When brucite-type H2NiO2 is calculated with rSCAN, the magnetic moment per atom is 0.40 Bohr magnetons per atom.
We ran r²SCAN on hcp Ni [P6_3/mmc] and found that its magnetic moment per atom is 0.74 Bohr magnetons per atom. As measured, Ni (Fm-3m) has a saturation moment per atom of 0.6 μB (bulk value).
When AgV3O2F6 [P21/c] is calculated with PBE+U, the magnetic moment per atom is 0.50 Bohr magnetons per atom.
We ran PBEsol on CrCdSTe [P3m1] (with the lattice vectors of CrMnSTe) and found that its magnetic moment per atom is 0.56 Bohr magnetons per atom.
We ran PBE on MnFeNi6 [Fm-3m] and found that its magnetic moment per atom is 1.25 Bohr magnetons per atom.
When orthorhombic Co2Si is calculated with PBEsol, the magnetic moment per atom is 0.14 Bohr magnetons per atom.
When PdNi2 [Immm] (+0.75% [001] uniaxial strain) is calculated with PBE, the magnetic moment per atom is 0.60 Bohr magnetons per atom.
We ran WC on RuCoPtNi [Pmmm] (with the lattice vectors of FeCoPtNi) and found that its magnetic moment per atom is 0.50 Bohr magnetons per atom.